{"compound": "Ag3Al5Se9", "space_group": "#14", "method": "r2SCAN+rVV10", "density [g/cm³]": 4.71, "energy above competing phases [meV/atom]": 25, "cohesive energy [eV/atom]": 3.86}
{"compound": "iridium(IV) sulfide", "space_group": "#164", "method": "rev-vdW-DF2", "density [g/cm³]": 8.22, "energy above competing phases [meV/atom]": 120, "states at Fermi level [per eV per atom]": 0.48, "experimental value": "IrS2 (orthorhombic, Pnma): density 8.43 g/cm³"}
{"compound": "W3B5", "space_group": "#189", "method": "r2SCAN", "density [g/cm³]": 13.49, "cohesive energy [eV/atom]": 7.12, "states at Fermi level [per eV per atom]": 0.305}
{"compound": "LiMoO3", "space_group": "#161", "method": "r2SCAN", "density [g/cm³]": 4.90, "energy above competing phases [meV/atom]": 68, "cohesive energy [eV/atom]": 5.34, "states at Fermi level [per eV per atom]": 0.29}
{"compound": "CsCuO", "space_group": "Cmcm", "method": "r2SCAN+U", "density [g/cm³]": 4.53, "energy above competing phases [meV/atom]": -55}
{"compound": "YSn", "space_group": "#63", "method": "r2SCAN", "density [g/cm³]": 6.26, "energy above competing phases [meV/atom]": -17, "cohesive energy [eV/atom]": 4.54, "states at Fermi level [per eV per atom]": 0.53}
{"compound": "CsY6Bi2Te5", "space_group": "#156", "method": "r2SCAN", "density [g/cm³]": 6.23, "energy above competing phases [meV/atom]": 21, "cohesive energy [eV/atom]": 4.40, "states at Fermi level [per eV per atom]": 0.37}
{"compound": "Cs2CdSn", "space_group": "#84", "method": "r2SCAN+rVV10", "density [g/cm³]": 4.45, "energy above competing phases [meV/atom]": 56, "cohesive energy [eV/atom]": 1.84}
{"compound": "palladium diarsenide", "space_group": "#15", "method": "r2SCAN", "density [g/cm³]": 7.12, "energy above competing phases [meV/atom]": 14, "cohesive energy [eV/atom]": 3.61, "experimental value": "PdAs2 (pyrite, Pa-3): density 7.935 g/cm³ (298 K)"}
{"compound": "LuCuO2", "space_group": "#166", "method": "r2SCAN+U", "density [g/cm³]": 7.74, "energy above competing phases [meV/atom]": 24}
{"compound": "NiCu11Al8", "space_group": "#166", "method": "r2SCAN", "density [g/cm³]": 6.47, "energy above competing phases [meV/atom]": 50, "cohesive energy [eV/atom]": 4.05, "states at Fermi level [per eV per atom]": 0.21}
{"compound": "PtGeTe", "space_group": "#29", "method": "r2SCAN+rVV10", "density [g/cm³]": 10.59, "energy above competing phases [meV/atom]": 10, "cohesive energy [eV/atom]": 4.70}
{"compound": "Li2Zr3N4", "space_group": "#186", "system": "NM calculation", "method": "r2SCAN", "density [g/cm³]": 5.72, "cohesive energy [eV/atom]": 5.88, "states at Fermi level [per eV per atom]": 0.167}
{"compound": "Y2AlTe2Cl5", "space_group": "#12", "method": "r2SCAN", "density [g/cm³]": 3.18, "energy above competing phases [meV/atom]": 12, "cohesive energy [eV/atom]": 4.31}
{"compound": "MgCd3Te4", "space_group": "#38", "method": "r2SCAN+rVV10", "density [g/cm³]": 5.28, "energy above competing phases [meV/atom]": 2, "cohesive energy [eV/atom]": 2.62}
{"compound": "Zn2SnSb2I2", "space_group": "#115", "method": "r2SCAN+rVV10", "density [g/cm³]": 5.27, "energy above competing phases [meV/atom]": 21, "cohesive energy [eV/atom]": 2.50}
{"compound": "Pd3Ag2Au3", "space_group": "I-4m2", "method": "r2SCAN", "density [g/cm³]": 14.24, "energy above competing phases [meV/atom]": -2, "cohesive energy [eV/atom]": 3.64, "states at Fermi level [per eV per atom]": 0.22}
{"compound": "PbLa4Ti4O15", "space_group": "#165", "method": "PBEsol", "density [g/cm³]": 6.85}
{"compound": "CaMgMn2O4", "space_group": "#65", "method": "r2SCAN", "density [g/cm³]": 4.48, "energy above competing phases [meV/atom]": 50, "cohesive energy [eV/atom]": 5.16}
{"compound": "Zr4CN3", "space_group": "#164", "method": "r2SCAN", "density [g/cm³]": 6.92, "energy above competing phases [meV/atom]": 156, "cohesive energy [eV/atom]": 7.18, "states at Fermi level [per eV per atom]": 0.21}
{"compound": "Cu5Al9TiS20", "space_group": "R-3m", "method": "r2SCAN", "density [g/cm³]": 3.40, "energy above competing phases [meV/atom]": 40, "cohesive energy [eV/atom]": 4.31, "states at Fermi level [per eV per atom]": 0.51}
{"compound": "columbite-type nickel metavanadate", "method": "r2SCAN+U", "density [g/cm³]": 4.81}
{"compound": "LiNi4O5", "space_group": "#12", "method": "r2SCAN", "density [g/cm³]": 6.11, "energy above competing phases [meV/atom]": 4, "cohesive energy [eV/atom]": 4.76, "states at Fermi level [per eV per atom]": 0.07}
{"compound": "Pb3BiNiNb3O13", "space_group": "#9", "method": "r2SCAN", "density [g/cm³]": 7.70, "energy above competing phases [meV/atom]": 21}
{"compound": "NaNb2CS2", "space_group": "#194", "method": "PBEsol", "density [g/cm³]": 5.15, "energy above competing phases [meV/atom]": 36, "states at Fermi level [per eV per atom]": 0.25}
{"compound": "Cs4ZnGa2SnTe8", "space_group": "#9", "method": "r2SCAN", "density [g/cm³]": 4.72, "energy above competing phases [meV/atom]": -2, "cohesive energy [eV/atom]": 2.82}
{"compound": "Mn5Fe4Ge2Se5", "space_group": "I4/mmm", "method": "r2SCAN", "density [g/cm³]": 6.05, "energy above competing phases [meV/atom]": 108, "cohesive energy [eV/atom]": 3.96, "states at Fermi level [per eV per atom]": 0.18}
{"compound": "WO2", "space_group": "Pbcn", "method": "HSE06", "density [g/cm³]": 11.05, "energy above competing phases [meV/atom]": 64, "experimental value": "WO2 (P21/c): density 11.05 g/cm³"}
{"compound": "Sc4ZrP5", "space_group": "#71", "method": "r2SCAN", "density [g/cm³]": 3.79, "energy above competing phases [meV/atom]": 2, "cohesive energy [eV/atom]": 5.55, "states at Fermi level [per eV per atom]": 0.19}
{"compound": "CdSnS", "space_group": "Pmn21", "method": "r2SCAN+rVV10", "density [g/cm³]": 5.18, "energy above competing phases [meV/atom]": 98, "cohesive energy [eV/atom]": 3.03, "states at Fermi level [per eV per atom]": 0.02}
{"compound": "Dy3ScAlS7", "space_group": "#173", "system": "NM calculation", "method": "r2SCAN+rVV10", "density [g/cm³]": 4.63, "states at Fermi level [per eV per atom]": 0.326}
{"compound": "Y3Se2S", "space_group": "Immm", "method": "r2SCAN", "density [g/cm³]": 5.50, "energy above competing phases [meV/atom]": 14, "cohesive energy [eV/atom]": 5.49, "states at Fermi level [per eV per atom]": 0.45}